formula & space group & system & theory & bulk value of the shortest N bond length [Å] & net charge on the nitrogen atom from Löwdin population analysis, in the bulk [e] \\
\hline
Ag & Fm-3m & interstitial N at the 1/2⟨110⟩ edge dislocation, Burgers vector 1/2⟨110⟩, line along ⟨112⟩, glide plane (111), one defect per 9.9 Å of line & PBEsol & 2.17 & -1.18 \\